DFT results

Within HSE06 + Boltzmann transport with a constant mean free path, B2 AuZn (after r2SCAN structural relaxation) (remark: the same calculation in r2SCAN missed its lab check; the lattice has imaginary phonons at 295 K in one or more functionals) is found to have an ordinary weak-field Hall coefficient at 295 K (negative if electron-like) of 0.462 ×10⁻¹⁰ m³/C.
Within r²SCAN + SOC + Boltzmann transport with a constant mean free path, Zr3Ga5 (Cmcm) (r2SCAN structure, axes b < a < c) (remark: the same calculation in r2SCAN missed its lab check) is found to have an ordinary weak-field Hall coefficient at 295 K (negative if electron-like) (field along a) of 9.29 ×10⁻¹⁰ m³/C, an ordinary weak-field Hall coefficient at 295 K (negative if electron-like) (field along b) of 5.41 ×10⁻¹⁰ m³/C, an ordinary weak-field Hall coefficient at 295 K (negative if electron-like) (field along c) of 4.17 ×10⁻¹⁰ m³/C and an ordinary weak-field Hall coefficient at 295 K (negative if electron-like) (averaged over directions) of 6.29 ×10⁻¹⁰ m³/C.
intermetallic SrCd2Ga2 (I4/mmm, #139) (after r2SCAN structural relaxation) was studied in r²SCAN + SOC + Boltzmann transport with a constant mean free path (remark: the same calculation in r2SCAN missed its lab check), where its ordinary weak-field Hall coefficient at 295 K (negative if electron-like) (field along a) equals 2.26 ×10⁻¹⁰ m³/C, its ordinary weak-field Hall coefficient at 295 K (negative if electron-like) (field along c) equals 1.02 ×10⁻¹⁰ m³/C and its ordinary weak-field Hall coefficient at 295 K (negative if electron-like) (averaged over directions) equals 1.85 ×10⁻¹⁰ m³/C.
Mo3Al2C (P4132) (r2SCAN structure) was studied in PBEsol + Boltzmann transport with a constant relaxation time (remark: the same calculation in r2SCAN missed its lab check on Hall coefficients for a constant mean free path), where its ordinary weak-field Hall coefficient at 295 K (negative if electron-like) equals 12.6 ×10⁻¹⁰ m³/C.
Within HSE06 + Boltzmann transport with a constant mean free path, C15 Al2Sc (Fd-3m, #227) (after r2SCAN structural relaxation) (remark: the same calculation in r2SCAN missed its lab check) is found to have an ordinary weak-field Hall coefficient at 295 K (negative if electron-like) of 3.01 ×10⁻¹⁰ m³/C.
NbNiP2 (Pnma) (r2SCAN structure, axes b < a < c) was studied in LAK + Boltzmann transport with a constant relaxation time (remark: the same calculation in r2SCAN missed its lab check on Hall coefficients for a constant mean free path), where its ordinary weak-field Hall coefficient at 295 K (negative if electron-like) (field along a) equals 11.7 ×10⁻¹⁰ m³/C, its ordinary weak-field Hall coefficient at 295 K (negative if electron-like) (field along b) equals 2.17 ×10⁻¹⁰ m³/C, its ordinary weak-field Hall coefficient at 295 K (negative if electron-like) (field along c) equals 0.845 ×10⁻¹⁰ m³/C and its ordinary weak-field Hall coefficient at 295 K (negative if electron-like) (averaged over directions) equals 4.91 ×10⁻¹⁰ m³/C.
YCuIn (P-62m) (r2SCAN structure) was studied in LAK + Boltzmann transport with a constant relaxation time (remark: the same calculation in r2SCAN missed its lab check on Hall coefficients for a constant mean free path; so anisotropic that a polycrystal's value can lie far from the mean), where its ordinary weak-field Hall coefficient at 295 K (negative if electron-like) (field along a) equals 2.48 ×10⁻¹⁰ m³/C, its ordinary weak-field Hall coefficient at 295 K (negative if electron-like) (field along c) equals 22.8 ×10⁻¹⁰ m³/C and its ordinary weak-field Hall coefficient at 295 K (negative if electron-like) (averaged over directions) equals 9.24 ×10⁻¹⁰ m³/C.
intermetallic YNiIn2 (Cmcm, #63) (at the r2SCAN equilibrium geometry, lattice constants ordered a < c < b) was studied in PBEsol + Boltzmann transport with a constant relaxation time (remark: the same calculation in r2SCAN missed its lab check on Hall coefficients for a constant mean free path), where its ordinary weak-field Hall coefficient at 295 K (negative if electron-like) (field along a) equals 1.59 ×10⁻¹⁰ m³/C, its ordinary weak-field Hall coefficient at 295 K (negative if electron-like) (field along b) equals 2.08 ×10⁻¹⁰ m³/C, its ordinary weak-field Hall coefficient at 295 K (negative if electron-like) (field along c) equals 4.49 ×10⁻¹⁰ m³/C and its ordinary weak-field Hall coefficient at 295 K (negative if electron-like) (averaged over directions) equals 2.72 ×10⁻¹⁰ m³/C.
Within LAK + Boltzmann transport with a constant relaxation time, LaOsSi3 (I4mm) (r2SCAN structure) (remark: the same calculation in r2SCAN missed its lab check on Hall coefficients for a constant mean free path) is found to have an ordinary weak-field Hall coefficient at 295 K (negative if electron-like) (field along a) of 2.44 ×10⁻¹⁰ m³/C, an ordinary weak-field Hall coefficient at 295 K (negative if electron-like) (field along c) of 2.53 ×10⁻¹⁰ m³/C and an ordinary weak-field Hall coefficient at 295 K (negative if electron-like) (averaged over directions) of 2.47 ×10⁻¹⁰ m³/C.
barium nitride (Ba2N) (R-3m, #166) (after r2SCAN structural relaxation) was studied in r²SCAN + Boltzmann transport with a constant mean free path (remark: this method missed its lab check; without dispersion, so weakly bound layers or chains may lie too far apart; so anisotropic that a polycrystal's value can lie far from the mean), where its ordinary weak-field Hall coefficient at 295 K (negative if electron-like) (field along a) equals -17.5 ×10⁻¹⁰ m³/C, its ordinary weak-field Hall coefficient at 295 K (negative if electron-like) (field along c) equals -3.11 ×10⁻¹⁰ m³/C and its ordinary weak-field Hall coefficient at 295 K (negative if electron-like) (averaged over directions) equals -12.7 ×10⁻¹⁰ m³/C.
Within r²SCAN + Boltzmann transport with a constant mean free path, intermetallic LuAgSn (P-62m, #189) (after r2SCAN structural relaxation) (remark: this method missed its lab check; the bands' parts of the mean Hall coefficient nearly cancel, so unequal scattering could change even its sign; so anisotropic that a polycrystal's value can lie far from the mean) is found to have an ordinary weak-field Hall coefficient at 295 K (negative if electron-like) (field along a) of -25.3 ×10⁻¹⁰ m³/C, an ordinary weak-field Hall coefficient at 295 K (negative if electron-like) (field along c) of 51.7 ×10⁻¹⁰ m³/C and an ordinary weak-field Hall coefficient at 295 K (negative if electron-like) (averaged over directions) of 0.341 ×10⁻¹⁰ m³/C.
calcium platinum silicide (CaPtSi) (Pnma, #62) (relaxed using the r2SCAN functional, b the shortest axis and c the longest) was studied in r²SCAN + SOC + Boltzmann transport with a constant mean free path (remark: the same calculation in r2SCAN missed its lab check; a component's sign depends on the scattering that is assumed), where its ordinary weak-field Hall coefficient at 295 K (negative if electron-like) (field along a) equals 2.97 ×10⁻¹⁰ m³/C, its ordinary weak-field Hall coefficient at 295 K (negative if electron-like) (field along b) equals -1.69 ×10⁻¹⁰ m³/C, its ordinary weak-field Hall coefficient at 295 K (negative if electron-like) (field along c) equals -0.467 ×10⁻¹⁰ m³/C and its ordinary weak-field Hall coefficient at 295 K (negative if electron-like) (averaged over directions) equals 0.272 ×10⁻¹⁰ m³/C.
Within PBEsol + Boltzmann transport with a constant relaxation time, ZrOsGe (P-62m) (r2SCAN structure) (remark: the same calculation in r2SCAN missed its lab check on Hall coefficients for a constant mean free path; a component's sign depends on the scattering that is assumed; so anisotropic that a polycrystal's value can lie far from the mean) is found to have an ordinary weak-field Hall coefficient at 295 K (negative if electron-like) (field along a) of 0.582 ×10⁻¹⁰ m³/C, an ordinary weak-field Hall coefficient at 295 K (negative if electron-like) (field along c) of -17.3 ×10⁻¹⁰ m³/C and an ordinary weak-field Hall coefficient at 295 K (negative if electron-like) (averaged over directions) of -5.37 ×10⁻¹⁰ m³/C.
Within r²SCAN + Boltzmann transport with a constant relaxation time, intermetallic Y4PdGa12 (Im-3m, #229) (after r2SCAN structural relaxation) (remark: this method missed its lab check on Hall coefficients for a constant mean free path) is found to have an ordinary weak-field Hall coefficient at 295 K (negative if electron-like) of 4.73 ×10⁻¹⁰ m³/C.
AlB2-type YB2 (after r2SCAN structural relaxation) was studied in HSE06 + Boltzmann transport with a constant relaxation time (remark: the same calculation in r2SCAN missed its lab check on Hall coefficients for a constant mean free path; the mean Hall coefficient's sign depends on the scattering that is assumed), where its ordinary weak-field Hall coefficient at 295 K (negative if electron-like) (field along a) equals 1.38 ×10⁻¹⁰ m³/C, its ordinary weak-field Hall coefficient at 295 K (negative if electron-like) (field along c) equals -0.982 ×10⁻¹⁰ m³/C and its ordinary weak-field Hall coefficient at 295 K (negative if electron-like) (averaged over directions) equals 0.592 ×10⁻¹⁰ m³/C.
Within r²SCAN + Boltzmann transport with a constant relaxation time, CrSi2-type HfSn2 (after r2SCAN structural relaxation) (remark: this method missed its lab check on Hall coefficients for a constant mean free path; the mean Hall coefficient's sign depends on the scattering that is assumed) is found to have an ordinary weak-field Hall coefficient at 295 K (negative if electron-like) (field along a) of -1.74 ×10⁻¹⁰ m³/C, an ordinary weak-field Hall coefficient at 295 K (negative if electron-like) (field along c) of -0.769 ×10⁻¹⁰ m³/C and an ordinary weak-field Hall coefficient at 295 K (negative if electron-like) (averaged over directions) of -1.41 ×10⁻¹⁰ m³/C.